Relaxed structures from a DFT study of Sn on Cd's site at the Te core of the 30° Shockley partial in CdTe (F-43m)

They can include metastable forms and reference structures, such as a clean host or a free molecule. Learned potentials proposed many of the starting structures, and made any amorphous part.

The defect in the perfect supercell (Cd287SnTe288, charge +1, net moment 1 μB), relaxed in r2SCAN:
576
Lattice="24.0947 -22.7167 0 24.0947 22.7167 0 0 0 18.5481" pbc="T T T"
Te 24.094 -19.878 0.007
Cd 26.772 -18.934 0.007
Te 18.739 -16.09 0.007
Te 26.768 -16.094 0.007
Cd 29.444 -15.152 0.008
Cd 21.417 -15.144 0.007
Te 13.386 -12.306 0.007
Te 21.415 -12.306 0.007
Te 29.442 -12.311 0.007
Cd 16.062 -11.359 0.007
Cd 24.091 -11.361 0.007
Cd 32.115 -11.373 0.015
Te 16.062 -8.52 0.007
Te 24.091 -8.522 0.007
Te 32.108 -8.529 0.006
Cd 10.71 -7.574 0.007
Cd 18.738 -7.574 0.007
Cd 26.764 -7.574 0.008
Te 10.708 -4.735 0.007
Te 18.739 -4.735 0.007
Te 26.768 -4.736 0.007
Te 34.788 -4.725 0.006
Te 42.844 -4.725 0.019
Cd 5.358 -3.789 0.007
Cd 13.386 -3.79 0.007
Cd 21.415 -3.79 0.007
Cd 29.438 -3.784 0.011
Te 5.354 -0.95 0.007
Te 13.385 -0.95 0.007
Te 21.417 -0.95 0.007
Te 29.446 -0.948 0.007
Te 37.481 -0.933 0.006
Te 45.514 -0.944 0.008
Cd 0.007 0.002 0.007
Cd 8.032 -0.006 0.007
Cd 16.062 -0.007 0.007
Cd 24.093 -0.004 0.007
Cd 32.117 0.005 0.011
Cd 40.163 0.011 0.016
Te 8.029 2.835 0.007
Te 16.063 2.835 0.007
Te 24.096 2.835 0.007
Te 32.126 2.84 0.007
Te 40.158 2.843 0.007
Cd 10.707 3.775 0.008
Cd 18.742 3.774 0.007
Cd 26.772 3.782 0.007
Cd 34.8 3.79 0.008
Cd 42.837 3.791 0.009
Te 10.704 6.619 0.008
Te 18.744 6.619 0.008
Te 26.774 6.621 0.007
Te 34.804 6.626 0.007
Cd 13.383 7.545 0.009
Cd 21.425 7.558 0.007
Cd 29.451 7.57 0.007
Cd 37.48 7.574 0.007
Te 13.379 10.399 0.016
Te 21.427 10.402 0.009
Te 29.451 10.409 0.007
Cd 16.066 11.277 0.01
Cd 24.108 11.352 0.007
Cd 32.129 11.357 0.007
Te 24.1 14.192 0.009
Te 32.127 14.195 0.007
Cd 26.782 15.142 0.008
Cd 18.82 15.167 0.01
Te 26.773 17.981 0.007
Cd 21.442 18.94 0.01
Cd 34.755 -7.55 0.074
Cd 37.442 -3.756 0.07
Te 16.113 14.164 0.089
Cd 22.758 -18.929 2.326
Te 22.754 -16.092 2.326
Te 30.783 -16.097 2.326
Cd 17.402 -15.142 2.326
Cd 25.431 -15.147 2.326
Te 17.401 -12.305 2.325
Te 25.429 -12.308 2.325
Te 33.457 -12.315 2.329
Cd 12.048 -11.359 2.325
Cd 20.077 -11.359 2.326
Cd 28.103 -11.363 2.327
Te 12.047 -8.521 2.325
Te 20.077 -8.52 2.325
Te 28.103 -8.524 2.326
Te 36.135 -8.535 2.337
Cd 14.724 -7.574 2.325
Cd 22.752 -7.574 2.326
Cd 30.772 -7.574 2.333
Te 6.693 -4.736 2.325
Te 14.724 -4.735 2.325
Te 22.754 -4.735 2.325
Te 30.783 -4.736 2.326
Te 38.827 -4.725 2.337
Cd 9.371 -3.79 2.325
Cd 17.401 -3.79 2.325
Cd 25.428 -3.789 2.327
Cd 33.449 -3.777 2.34
Cd 41.509 -3.77 2.343
Te 9.369 -0.95 2.325
Te 1.339 -0.949 2.326
Te 17.401 -0.95 2.325
Te 25.432 -0.95 2.325
Te 33.463 -0.944 2.326
Te 41.5 -0.94 2.329
Cd 4.018 -0.003 2.326
Cd 12.047 -0.007 2.325
Cd 20.078 -0.007 2.325
Cd 28.106 -0.001 2.327
Cd 36.136 0.01 2.332
Cd 44.182 0.007 2.329
Te 4.014 2.836 2.326
Te 12.046 2.835 2.326
Te 20.08 2.835 2.325
Te 28.111 2.837 2.325
Te 36.142 2.843 2.325
Te 44.174 2.841 2.326
Cd 6.691 3.778 2.326
Cd 14.724 3.773 2.326
Cd 22.758 3.778 2.326
Cd 30.786 3.786 2.326
Cd 38.819 3.792 2.327
Te 14.725 6.618 2.328
Te 22.76 6.62 2.326
Te 30.789 6.624 2.325
Te 38.819 6.627 2.325
Cd 9.364 7.557 2.328
Cd 17.405 7.552 2.328
Cd 25.438 7.566 2.326
Cd 33.465 7.572 2.326
Te 17.41 10.401 2.335
Te 25.437 10.406 2.326
Te 33.465 10.41 2.325
Cd 12.033 11.334 2.341
Cd 20.093 11.344 2.326
Cd 28.116 11.355 2.326
Te 20.089 14.188 2.337
Te 28.113 14.194 2.326
Cd 22.773 15.143 2.329
Cd 30.792 15.142 2.326
Te 22.761 17.981 2.328
Cd 25.442 18.93 2.326
Cd 38.783 -7.55 2.389
Te 24.094 -19.878 4.644
Cd 26.772 -18.933 4.644
Te 18.74 -16.09 4.644
Te 26.769 -16.094 4.644
Cd 29.445 -15.151 4.645
Cd 21.416 -15.144 4.644
Te 13.386 -12.305 4.644
Te 21.415 -12.306 4.644
Te 29.444 -12.31 4.644
Cd 16.062 -11.358 4.644
Cd 24.091 -11.36 4.644
Cd 32.115 -11.365 4.649
Te 16.062 -8.52 4.644
Te 24.091 -8.521 4.644
Te 32.121 -8.525 4.644
Cd 10.71 -7.575 4.644
Cd 18.738 -7.574 4.644
Cd 26.764 -7.574 4.646
Te 10.708 -4.735 4.644
Te 18.739 -4.735 4.644
Te 26.77 -4.736 4.644
Te 34.803 -4.736 4.644
Te 42.842 -4.733 4.649
Cd 5.359 -3.789 4.644
Cd 13.386 -3.791 4.644
Cd 21.415 -3.79 4.644
Cd 29.442 -3.787 4.646
Te 13.385 -0.95 4.644
Te 21.417 -0.95 4.644
Te 5.354 -0.95 4.644
Te 29.448 -0.949 4.644
Te 37.481 -0.943 4.645
Te 45.515 -0.946 4.645
Cd 0.006 0.001 4.645
Cd 8.032 -0.006 4.644
Cd 16.062 -0.008 4.644
Cd 24.093 -0.005 4.644
Cd 32.121 0.003 4.647
Cd 40.158 0.009 4.649
Te 8.029 2.835 4.644
Te 16.064 2.834 4.644
Te 24.096 2.835 4.644
Te 32.126 2.839 4.644
Te 40.158 2.842 4.644
Cd 10.706 3.775 4.644
Cd 18.741 3.775 4.644
Cd 26.772 3.782 4.644
Cd 34.801 3.789 4.645
Cd 42.837 3.79 4.645
Te 10.706 6.618 4.645
Te 18.744 6.618 4.646
Te 26.774 6.621 4.644
Te 34.804 6.625 4.644
Cd 13.382 7.555 4.646
Cd 21.422 7.562 4.644
Cd 29.451 7.57 4.644
Cd 37.48 7.574 4.644
Te 13.385 10.401 4.648
Te 21.422 10.405 4.646
Te 29.451 10.408 4.644
Cd 16.059 11.342 4.65
Cd 24.103 11.352 4.644
Cd 32.129 11.356 4.644
Te 24.1 14.192 4.646
Te 32.128 14.195 4.644
Cd 26.78 15.142 4.644
Te 26.774 17.981 4.644
Cd 21.429 18.936 4.646
Cd 34.789 -7.572 4.659
Cd 37.471 -3.775 4.659
Te 16.073 14.187 4.651
Cd 18.75 15.149 4.651
Cd 22.758 -18.93 6.962
Te 22.754 -16.092 6.962
Te 30.784 -16.097 6.962
Cd 17.401 -15.143 6.962
Cd 25.431 -15.147 6.962
Te 17.401 -12.305 6.962
Te 25.429 -12.308 6.962
Te 33.461 -12.313 6.962
Cd 12.048 -11.359 6.962
Cd 20.077 -11.359 6.962
Cd 28.103 -11.362 6.962
Te 12.047 -8.521 6.962
Te 20.076 -8.52 6.962
Te 28.107 -8.523 6.962
Te 36.143 -8.526 6.963
Cd 14.724 -7.574 6.962
Cd 22.751 -7.574 6.962
Cd 30.778 -7.574 6.962
Cd 38.815 -7.573 6.961
Te 6.694 -4.736 6.963
Te 14.724 -4.735 6.962
Te 22.755 -4.735 6.962
Te 30.786 -4.736 6.962
Te 38.823 -4.736 6.963
Cd 9.372 -3.79 6.962
Cd 17.4 -3.79 6.962
Cd 25.429 -3.789 6.962
Cd 33.457 -3.784 6.962
Cd 41.498 -3.778 6.962
Te 9.369 -0.95 6.962
Te 1.34 -0.949 6.962
Te 17.401 -0.95 6.962
Te 25.433 -0.95 6.962
Te 33.465 -0.949 6.962
Te 41.499 -0.944 6.962
Cd 4.019 -0.003 6.962
Cd 12.047 -0.008 6.962
Cd 20.078 -0.007 6.962
Cd 28.108 -0.002 6.962
Cd 36.137 0.007 6.963
Cd 44.179 0.005 6.962
Te 4.014 2.836 6.962
Te 12.046 2.834 6.962
Te 20.081 2.834 6.962
Te 28.111 2.836 6.962
Te 36.142 2.841 6.963
Te 44.174 2.84 6.962
Cd 6.691 3.779 6.962
Cd 14.724 3.773 6.962
Cd 22.758 3.779 6.962
Cd 30.786 3.786 6.963
Cd 38.818 3.791 6.962
Te 14.726 6.617 6.962
Te 22.76 6.62 6.962
Te 30.789 6.624 6.962
Te 38.819 6.627 6.962
Cd 9.364 7.561 6.962
Cd 17.402 7.558 6.962
Cd 25.438 7.566 6.962
Cd 33.465 7.572 6.962
Te 17.406 10.403 6.962
Te 25.437 10.406 6.962
Te 33.466 10.41 6.962
Cd 12.037 11.349 6.962
Cd 20.084 11.351 6.962
Cd 28.116 11.355 6.962
Te 20.085 14.192 6.962
Te 28.114 14.194 6.962
Cd 22.766 15.143 6.962
Cd 30.792 15.142 6.962
Te 22.761 17.981 6.962
Cd 25.441 18.93 6.962
Te 24.094 -19.878 9.281
Cd 26.772 -18.933 9.281
Te 18.74 -16.09 9.281
Te 26.769 -16.094 9.281
Cd 29.445 -15.151 9.28
Cd 21.417 -15.144 9.281
Te 13.386 -12.305 9.281
Te 21.415 -12.306 9.281
Te 29.444 -12.31 9.28
Cd 16.062 -11.358 9.281
Cd 24.09 -11.361 9.28
Cd 32.115 -11.366 9.276
Te 16.062 -8.52 9.281
Te 24.091 -8.521 9.28
Te 32.121 -8.525 9.28
Cd 10.71 -7.575 9.281
Cd 18.738 -7.574 9.281
Cd 26.764 -7.574 9.279
Cd 34.789 -7.572 9.269
Te 10.708 -4.736 9.281
Te 18.739 -4.735 9.281
Te 26.77 -4.736 9.28
Te 34.803 -4.736 9.28
Te 42.842 -4.732 9.275
Cd 5.358 -3.789 9.281
Cd 13.386 -3.791 9.281
Cd 21.415 -3.79 9.281
Cd 29.442 -3.787 9.278
Cd 37.472 -3.776 9.268
Te 13.385 -0.95 9.281
Te 5.354 -0.95 9.281
Te 21.417 -0.95 9.281
Te 29.448 -0.949 9.281
Te 37.481 -0.944 9.28
Te 45.515 -0.946 9.28
Cd 0.006 0.001 9.28
Cd 8.032 -0.006 9.281
Cd 16.062 -0.008 9.281
Cd 24.093 -0.005 9.28
Cd 32.121 0.002 9.278
Cd 40.158 0.009 9.276
Te 8.03 2.835 9.281
Te 16.063 2.834 9.281
Te 24.096 2.835 9.28
Te 32.126 2.838 9.281
Te 40.158 2.842 9.28
Cd 10.706 3.775 9.28
Cd 18.741 3.774 9.28
Cd 26.772 3.782 9.28
Cd 34.801 3.789 9.28
Cd 42.837 3.79 9.28
Te 10.706 6.618 9.28
Te 18.744 6.617 9.278
Te 26.774 6.621 9.28
Te 34.804 6.626 9.281
Cd 13.382 7.555 9.278
Cd 21.422 7.562 9.28
Cd 29.451 7.57 9.281
Cd 37.48 7.574 9.281
Te 13.386 10.401 9.275
Te 21.422 10.405 9.278
Te 29.451 10.409 9.281
Cd 16.06 11.343 9.273
Cd 24.103 11.352 9.28
Cd 32.129 11.357 9.281
Te 16.073 14.187 9.271
Te 24.101 14.192 9.278
Te 32.127 14.195 9.281
Cd 18.75 15.15 9.273
Cd 26.781 15.142 9.28
Te 26.774 17.981 9.281
Cd 21.43 18.936 9.279
Cd 38.785 -7.553 11.535
Cd 22.758 -18.93 11.599
Te 22.754 -16.092 11.599
Te 30.783 -16.097 11.599
Cd 17.402 -15.142 11.599
Cd 25.43 -15.147 11.599
Te 17.401 -12.305 11.599
Te 25.429 -12.308 11.599
Te 33.457 -12.315 11.595
Cd 12.048 -11.359 11.599
Cd 20.077 -11.359 11.599
Cd 28.103 -11.363 11.597
Te 12.047 -8.521 11.6
Te 20.077 -8.52 11.599
Te 28.103 -8.524 11.598
Te 36.136 -8.534 11.59
Cd 14.724 -7.574 11.6
Cd 22.752 -7.574 11.599
Cd 30.772 -7.574 11.591
Te 6.693 -4.736 11.6
Te 14.724 -4.735 11.6
Te 22.754 -4.735 11.599
Te 30.783 -4.736 11.599
Te 38.827 -4.727 11.589
Cd 9.371 -3.79 11.599
Cd 17.4 -3.79 11.6
Cd 25.428 -3.789 11.598
Cd 33.449 -3.778 11.585
Cd 41.508 -3.77 11.581
Te 9.369 -0.95 11.6
Te 1.339 -0.949 11.599
Te 17.401 -0.95 11.6
Te 25.432 -0.95 11.599
Te 33.464 -0.945 11.599
Te 41.5 -0.941 11.596
Cd 4.018 -0.003 11.599
Cd 12.047 -0.007 11.599
Cd 20.078 -0.007 11.599
Cd 28.106 -0.001 11.597
Cd 36.136 0.01 11.592
Cd 44.182 0.007 11.596
Te 4.014 2.836 11.599
Te 12.046 2.834 11.599
Te 20.08 2.835 11.599
Te 28.111 2.837 11.599
Te 36.142 2.843 11.599
Te 44.174 2.841 11.599
Cd 6.691 3.778 11.599
Cd 14.723 3.774 11.599
Cd 22.758 3.778 11.598
Cd 30.786 3.786 11.598
Cd 38.819 3.792 11.598
Te 14.725 6.618 11.597
Te 22.76 6.619 11.598
Te 30.789 6.624 11.599
Te 38.819 6.627 11.599
Cd 9.364 7.557 11.596
Cd 17.405 7.551 11.595
Cd 25.438 7.566 11.599
Cd 33.465 7.573 11.599
Te 17.411 10.399 11.587
Te 25.437 10.406 11.598
Te 33.465 10.41 11.599
Cd 12.033 11.335 11.581
Cd 20.093 11.343 11.598
Cd 28.116 11.355 11.599
Te 20.089 14.187 11.586
Te 28.113 14.194 11.599
Cd 22.773 15.143 11.595
Cd 30.791 15.142 11.599
Te 22.76 17.98 11.597
Cd 25.441 18.93 11.599
Te 16.118 14.163 13.832
Te 24.094 -19.878 13.918
Cd 26.772 -18.934 13.918
Te 18.739 -16.09 13.918
Te 26.768 -16.094 13.918
Cd 29.444 -15.153 13.917
Cd 21.417 -15.144 13.918
Te 13.386 -12.306 13.918
Te 21.415 -12.306 13.918
Te 29.442 -12.311 13.917
Cd 16.062 -11.359 13.918
Cd 24.091 -11.361 13.918
Cd 32.114 -11.372 13.91
Te 16.062 -8.52 13.918
Te 24.091 -8.522 13.918
Te 32.109 -8.528 13.917
Cd 10.71 -7.574 13.918
Cd 18.738 -7.574 13.918
Cd 26.764 -7.574 13.917
Cd 34.758 -7.553 13.856
Te 10.708 -4.735 13.918
Te 18.739 -4.735 13.918
Te 26.768 -4.736 13.917
Te 34.789 -4.727 13.918
Te 42.843 -4.725 13.905
Cd 5.358 -3.789 13.918
Cd 13.386 -3.79 13.918
Cd 21.415 -3.79 13.918
Cd 29.438 -3.784 13.914
Cd 37.443 -3.757 13.856
Te 5.354 -0.95 13.918
Te 13.385 -0.95 13.918
Te 21.417 -0.95 13.918
Te 29.446 -0.948 13.917
Te 37.481 -0.934 13.918
Te 45.514 -0.943 13.917
Cd 0.007 0.002 13.918
Cd 8.032 -0.006 13.918
Cd 16.062 -0.007 13.918
Cd 24.093 -0.004 13.917
Cd 32.117 0.005 13.914
Cd 40.163 0.011 13.909
Te 8.029 2.835 13.918
Te 16.063 2.835 13.918
Te 24.096 2.835 13.917
Te 32.126 2.84 13.918
Te 40.158 2.843 13.917
Cd 10.707 3.775 13.917
Cd 18.742 3.774 13.917
Cd 26.772 3.782 13.917
Cd 34.8 3.79 13.917
Cd 42.837 3.791 13.916
Te 10.705 6.619 13.917
Te 18.744 6.619 13.916
Te 26.774 6.621 13.917
Te 34.804 6.626 13.918
Cd 13.383 7.546 13.915
Cd 21.425 7.557 13.917
Cd 29.451 7.57 13.918
Cd 37.48 7.574 13.918
Te 13.379 10.399 13.906
Te 21.427 10.402 13.915
Te 29.451 10.409 13.917
Cd 16.066 11.277 13.911
Cd 24.108 11.352 13.917
Cd 32.129 11.357 13.918
Te 24.099 14.193 13.916
Te 32.127 14.195 13.918
Cd 26.781 15.142 13.917
Cd 18.824 15.167 13.913
Te 26.773 17.981 13.918
Cd 21.44 18.94 13.915
Cd 22.758 -18.929 16.237
Te 22.754 -16.092 16.236
Te 30.781 -16.098 16.236
Cd 17.401 -15.143 16.236
Cd 25.431 -15.147 16.236
Te 17.401 -12.305 16.236
Te 25.43 -12.308 16.236
Te 33.448 -12.316 16.236
Cd 12.048 -11.359 16.236
Cd 20.077 -11.359 16.236
Cd 28.103 -11.364 16.236
Te 36.039 -8.554 16.24
Te 12.047 -8.52 16.236
Te 20.077 -8.521 16.236
Te 28.104 -8.523 16.236
Cd 14.724 -7.574 16.236
Cd 22.752 -7.574 16.236
Cd 30.77 -7.568 16.235
Sn 38.816 -7.579 16.234
Te 6.693 -4.736 16.236
Te 14.724 -4.735 16.236
Te 22.754 -4.735 16.236
Te 30.777 -4.733 16.236
Te 38.821 -4.637 16.238
Cd 9.371 -3.79 16.236
Cd 17.401 -3.79 16.236
Cd 25.428 -3.788 16.236
Cd 33.439 -3.772 16.235
Cd 41.572 -3.756 16.236
Te 1.338 -0.949 16.237
Te 9.369 -0.95 16.236
Te 17.401 -0.95 16.236
Te 25.432 -0.95 16.236
Te 33.459 -0.942 16.236
Te 41.496 -0.933 16.236
Cd 4.018 -0.004 16.236
Cd 12.047 -0.007 16.236
Cd 20.078 -0.007 16.236
Cd 28.106 -0.001 16.236
Cd 36.13 0.011 16.236
Cd 44.184 0.01 16.236
Te 4.013 2.835 16.236
Te 12.046 2.835 16.236
Te 20.08 2.835 16.236
Te 28.11 2.837 16.236
Te 36.142 2.843 16.236
Te 44.173 2.843 16.236
Cd 6.69 3.777 16.236
Cd 14.724 3.772 16.236
Cd 22.758 3.777 16.236
Cd 30.785 3.786 16.236
Cd 38.819 3.791 16.236
Te 14.725 6.619 16.236
Te 22.76 6.619 16.236
Te 30.788 6.624 16.236
Te 38.819 6.626 16.236
Cd 17.406 7.545 16.236
Cd 9.362 7.552 16.236
Cd 25.439 7.565 16.236
Cd 33.465 7.573 16.236
Te 17.415 10.399 16.235
Te 25.438 10.406 16.236
Te 33.465 10.41 16.236
Cd 12.038 11.277 16.235
Cd 20.103 11.335 16.236
Cd 28.117 11.355 16.236
Te 20.095 14.182 16.237
Te 28.112 14.194 16.236
Cd 22.782 15.144 16.237
Cd 30.791 15.142 16.236
Te 22.758 17.981 16.236
Cd 25.442 18.93 16.236
